crystal & space group & system & method & remark & result \\
\hline
(001)-oriented monoclinic HfO2 on amorphous SiO2 & - & Hf atom (bonded to 6 O at 1.97 to 2.19 Å; 2.4 Å from the defect's centre; 1.2 Å into the monoclinic HfO2 from the interface) at an O vacancy (charge +2; 0.8 Å into the monoclinic HfO2 from the interface) in a stack & hybrid DFT (HSE06) & one small model of the interface & IAO partial charge on Hf in the ground state 1.58 e \\
adsorbed cyclo[CH(SiH3)CHCHCHCH] → adsorbed cyclopentadienyl + adsorbed SiH3 on NiSi(010), Ni/Si-terminated, axes b < a < c & - & - & harmonic transition-state theory on optB88-vdW//rev-vdW-DF2 & the same calculation in rev-vdW-DF2 missed its lab check on barriers & log10 k_fwd (s⁻¹) at 200 °C 0.3; log10 k_fwd (s⁻¹) at 300 °C 2.7; log10 k_fwd (s⁻¹) at 400 °C 4.3; common logarithm of the reaction probability per molecule striking the surface from the gas at 300 °C 0.0 \\
Ni(iPr-amd) adsorbed on Al-terminated Ni2Al3(10-11) & - & iPr-amd: N,N'-diisopropylacetamidinate & rev-vdW-DF2 & this method missed its lab check & ΔE_form (ref. Ni(s), CH4(g), NH3(g), H2(g)) 4.31 eV \\
α-cristobalite SiO2(101) with 4.9 ≡Si-OH per nm² (one OH per surface Si bearing it) & - & etch step H(g) → H (on its neighbour O), with none of the surface's bonds parted, though O-Si is stretched to 2.3 Å (the first reaction of H• near the Si-O back bond of (*O)2(*S)SiF; S in place of one of the site's O neighbours), cell area 1.63 nm² & r²SCAN+rVV10 & - & transition-state Bader charge of the reacting O atom -1.56 e; transition-state Bader charge of the reacting H atom 0.27 e \\
clean (-111) face of HfO2 in the monoclinic phase & - & N atom (in C6H18N3Sn; bonded to 2 C and Sn) of the adsorbed product of the step Sn(NMe2)4 → Sn(NMe2)3* + NMe2*, adsorbed at a surface density of 0.76 × 10¹⁴ per cm² & HSE06 ΔSCF on r²SCAN+rVV10 geometries & not checked against measurements; the product may have lower forms & N 1s BE shift vs. N bonded to 2 C and Sn in Sn(NMe2)4(g) 0.04 eV \\
AlN & F-43m & cleavage on the (111) plane, cut between atomic planes 1.89 Å apart, with Al outermost on one side and N on the other & DFT (r2SCAN) & may depend on the slab's thickness & largest site magnetic moment with the two halves moved rigidly far apart 0.47 Bohr magnetons \\
dimerized Ge(100)-(2×1) with one terminal Ge-Br bond per dimer atom & - & etch step (*Ge)2(*GeBr)GeBr + HF(g) → (*Ge)2GeBrF + *GeHBr (HF breaking the Ge-Ge dimer bond), in-plane cell area of 1.28 nm² & r²SCAN+rVV10 & - & ZPE correction to the activation energy from the adsorbed state -0.11 eV; ZPE correction to the transition-state energy relative to the separated reactants -0.06 eV; vibrational zero-point correction to ΔE_ads of the unreacted molecule 0.05 eV; zero-point energy correction to the reaction energy relative to the separated reactants 0.00 eV \\
α-Al2O3 & R-3c, #167 & Hf-Zr pair (Hf(Al)–Zr(Al)), charge -1, spin 1/2, about C1 symmetry, nucleus: O with 2 Al at 1.74 to 1.84 Å, 1 Hf at 2.07 Å and 1 Zr at 2.14 Å, 2.14 Å from the atom with the most spin & hybrid DFT (HSE06) & - & Fermi contact hyperfine coupling a_iso of ¹⁷O 1.12 MHz; ¹⁷O anisotropic HFCC A_aniso (A∥ = A_iso + 2A_aniso) -3.70 MHz; quadrupolar coupling constant χ of oxygen-17 -2.11 MHz; η_Q 0.58; Voronoi spin population of the atom 0.049 electrons; local p-channel spin population (PAW-sphere projection) 0.013 electrons \\